First-principles data

crystal & space group & system & functional & remark & result \\
\hline
orthorhombic Mn$_2$CuAl intermetallic & Pmmm, #47 & +2.25% [010]/[100] shear strain & PBEsol & doubtful & shear stress 2.870 GPa \\
GaBAsP & R3m & - & r2SCAN & - & hole mass (harmonic mean over directions) 0.221 m_e \\
B1 LaSe & - & - & MS2 & - & density of states within about 0.2 eV of the Fermi level 0.593 states/eV per atom; mean Fermi velocity 7.001 10⁵ m/s \\
monoclinic ordered Zr$_{0.5}$Ti$_{0.5}$Si & P2$_1$/m, #11 & - & MACE-MPA-0 (machine-learned potential) & without LO-TO splitting & top optical phonon 376 cm⁻¹ \\
ZrVWC2 & R3m & -1.2% biaxial strain in the (0001) plane & PBEsol & - & density of states within about 0.2 eV of the Fermi level 0.363 states/eV per atom; energy relative to the unstrained cell 4.650 meV/atom; mean in-plane stress, positive in tension -5.080 GPa \\
rhombohedral lithium vanadium fluoride (LiVF$_3$) & R-3, #148 & biaxial ε$_∥$ = +0.5%, (0001) plane & PBEsol & - & strain normal to the (0001) plane -0.392 % \\
cubic AgCuAl$_2$ intermetallic & Fm-3m, #225 & - & PET-OMat-S (machine-learned potential) & - & lowest optical phonon at the zone centre (negative if imaginary) 85.79 cm⁻¹ \\
monoclinic cobalt platinum nickel silicide (CoPtNi$_2$Si$_4$) & Pm, #6 & biaxial ε$_∥$ = -1.2%, (001) plane & PBEsol & - & density of states within about 0.2 eV of the Fermi level 0.272 states/eV per atom; energy relative to the unstrained cell 3.864 meV/atom; mean in-plane stress, positive in tension -4.183 GPa \\
Cd6S2Se3Te & P31m & +2.4% uniaxial strain along [0001] & PBEsol & - & mean transverse strain -0.747 % \\
Sr2ZrSnO6 & Fm-3m & - & HSE06@PBE & - & calculated smallest direct gap 5.958 eV \\
trigonal Bi$_5$SbSe$_6$ & P3m1, #156 & - & r²SCAN+rVV10 & doubtful: it includes the strain energy of another functional's geometry & energy of formation -0.32 eV per atom \\
rhombohedral titanium tantalum carbide (Ti$_4$TaC$_5$) & R-3m, #166 & - & GFN1-xTB (tight binding) & - & bulk modulus 267 GPa \\
cubic platinum nickel silicide (PtNiSi) & F-43m, #216 & - & PBEsol & - & density of states within about 0.2 eV of the Fermi level 0.598 states/eV per atom; mean Fermi velocity 6.752 10⁵ m/s \\
orthorhombic barium tin titanium oxide (Ba$_2$SnTiO$_6$) & Amm2, #38 & +1% strain applied along the [001] axis & PBEsol & - & energy relative to the unstrained cell 0.790 meV/atom; uniaxial stress, positive in tension 1.890 GPa \\
Sc3InAl2N6 & C2 & -3% uniaxial strain along [001], other dimensions held & rev-vdW-DF2 & - & mean electron mass 0.46 electron masses \\
rhombohedral B$_5$As$_2$Sb$_3$ & R3m, #160 & - & PBE & - & hole mass (harmonic mean over directions) 0.232 m_e \\
SnI2 & - & sheet & PBE & - & lowest optical phonon at the zone centre (negative if imaginary) 56.51 cm⁻¹ \\
tetragonal ordered Cd$_{0.25}$Mg$_{0.25}$Zn$_{0.5}$Se & P-42m, #111 & - & PBE & - & lattice constant a 5.891 Å; lattice constant c 5.968 Å; density 4.678 g/cm³; mean distance to the nearest neighbour 2.533 Å; shortest distance from Cd to its first shell of neighbours 2.662 Å; longest distance from Cd to its first shell of neighbours 2.662 Å \\
trigonal ordered In$_{0.75}$Ga$_{0.25}$Se$_{0.5}$S$_{0.5}$ & P3m1, #156 & biaxial ε$_∥$ = -3.6%, (0001) plane & LDA & - & calculated smallest direct gap 1.182 eV \\
monoclinic GeSi$_2$N$_4$ & Cc, #9 & - & PBEsol & - & lattice constant a 6.538 Å; lattice constant b 9.332 Å; lattice constant c 5.686 Å; density 4.320 g/cm³; mean distance to the nearest neighbour 1.754 Å; β of the conventional cell 125.0 ° \\
rhombohedral Mn$_2$Co$_4$GaSn intermetallic & R-3m, #166 & - & PBEsol & - & net moment 1.14 μB per atom \\
cubic strontium arsenide (Sr$_4$As$_3$) & I-43d, #220 & - & PBE & - & density 4.431 g/cm³; mean distance to the nearest neighbour 3.150 Å; lattice constant a 9.518 Å; mean distance from the As site to its 8 nearest neighbours 3.300 Å \\
ilmenite AgSbO$_3$ & - & - & r²SCAN+rVV10 & doubtful & hole mass (harmonic mean over directions) 1.931 m_e \\
chromium chloride (CrCl$_3$) & - & sheet, in the unit cell of CrBr$_3$ & r2SCAN & - & ionization potential 7.68 eV \\